{"formula": "calcium yttrium selenide (CaY2Se4)", "sg": "Imma", "case": "(110) surface, 8.7 Å film", "xc": "GGA-PBEsol", "surface energy σ [J/m^2]": 0.45}
{"formula": "Hf4Zr2S3", "sg": "P-1", "xc": "PET-MAD-S 1.6 (machine-learned potential)", "aggregate shear-wave velocity VS [km/s]": 2.760, "θD from the mean sound velocity [K]": 338.6}
{"formula": "titanium selenide (Ti5Se4)", "sg": "I4/m", "case": "Li_Ti center (12-fold site), 6.67% Li", "xc": "r²SCAN+D3(BJ)-ATM", "electronic density of states near the Fermi level (within about 0.4 eV) [states/eV per atom]": 0.678}
{"formula": "iron rhodium sulfide (FeRhS4)", "sg": "P21/c", "case": "(010) surface, 5.5 Å film", "xc": "GGA-PBEsol", "electronic density of states near the Fermi level (within about 0.2 eV) [states/eV per atom]": 0.602}
{"formula": "GeBi4Se7", "sg": "P-3m1", "case": "Br_Se center (site 1 of 4), 1 in 21", "xc": "LDA", "remark": "doubtful: it includes the strain energy of another functional's geometry", "substitution energy E_sub [eV]": -0.29}
{"formula": "double perovskite Sr2YSbO6", "case": "(010) surface, 5.9 Å film", "xc": "r²SCAN+SOC", "ionization potential (IP) [eV]": 5.10}
{"formula": "silver manganese oxide (AgMnO2)", "sg": "C2/m", "case": "(010) surface, 8.6 Å film", "xc": "TM", "remark": "not the ground state; doubtful: it includes the strain energy of another functional's geometry", "surface energy σ [J/m^2]": 1.21}
{"formula": "Ta-W-Mo compound TaW2Mo4", "sg": "Cm", "case": "(010) surface, 4.7 Å film", "xc": "HSE12s", "calculated electronic band gap [eV]": 0.00}
{"formula": "LaSc3As4Te4", "sg": "Pm", "xc": "CAM-B3LYP", "remark": "doubtful: it includes the strain energy of another functional's geometry", "mixing energy relative to ScAsTe and LaAsTe in the Pnma structure [meV atom⁻¹]": 25.41}
{"formula": "Ni3Al8", "sg": "C2/m", "case": "Au substituting for Ni (next to 12 Al), 1 in 9", "xc": "r²SCAN+rVV10", "electronic density of states near the Fermi level (within about 0.4 eV) [states/eV per atom]": 0.451}
{"formula": "InAl5N4As2", "sg": "R3", "case": "Zn substituting for Al (site 2 of 3), 1 in 10", "xc": "GGA-PBEsol", "substitution energy E_sub [eV]": 2.22}
{"formula": "tin platinum selenide (SnPt3Se8)", "sg": "P-3m1", "xc": "r²SCAN+D3(BJ)", "lattice parameter along the a axis [Å]": 3.748, "c [Å]": 22.00}
{"formula": "BaAg2SiSTe3", "sg": "P1", "case": "O_S center, 1 in 4", "xc": "PBEsol+D3(BJ)", "remark": "doubtful: it includes the strain energy of another functional's geometry", "substitution energy E_sub [eV]": -1.72}
{"formula": "Ti-V-W compound Ti2V13W12", "sg": "Cm", "case": "far pair", "xc": "TM", "remark": "doubtful: it includes the strain energy of another functional's geometry", "E_int of the pair (< 0 for attraction) [eV]": -0.173}
{"formula": "cesium hexachlororuthenate(IV) (Cs2RuCl6)", "sg": "Fm-3m", "case": "(110) surface, 3.6 Å film", "xc": "r²SCAN", "electron affinity [eV]": 5.29}
{"formula": "cadmium tin oxide (CdSnO2)", "sg": "P21/m", "case": "(110) surface, 8.3 Å film", "xc": "GGA-PBEsol", "surface energy σ [J/m^2]": 0.41}